HfSiO4 (I41/amd), Cd substituting for Hf, 1 in 6 by PET-OMat-S (machine-learned potential) => substitution energy 11.85 eV
ScAl2CNO (R-3m, rhombohedral), Lu replacing Sc (next to 6 C), substituted fraction x = 1/6 by PBEsol => substitution energy 0.43 eV
Ti2ZnSn (I4/mmm, tetragonal), Zr replacing Ti, substituted fraction x = 1/18 by PBEsol => substitution energy -0.05 eV
nickel monosilicide (Pmmn, orthorhombic), Ga replacing Si, substituted fraction x = 1/16 by HSE06 (remark: doubtful: it includes the strain energy of another functional's geometry) => substitution energy 0.09 eV
GeSi7 (P1, triclinic), Al replacing Si (site 6 of 14), substituted fraction x = 1/28 by LDA (remark: doubtful: it includes the strain energy of another functional's geometry) => substitution energy 0.69 eV
rhombohedral double perovskite Ba2BiTaO6, Na replacing Ta, substituted fraction x = 1/4 by r2SCAN => substitution energy 9.04 eV
cubic antiperovskite Ca3GeO (Pm-3m, cubic), Cu replacing Ca, substituted fraction x = 1/21 by AM05 (remark: doubtful: it includes the strain energy of another functional's geometry) => substitution energy 2.95 eV
La3Y2Se6 (C2/m, monoclinic), Te replacing Se (next to 3 Y), substituted fraction x = 1/18 by PET-OMAD-S (machine-learned potential) (remark: doubtful: it includes the strain energy of another functional's geometry) => substitution energy 0.78 eV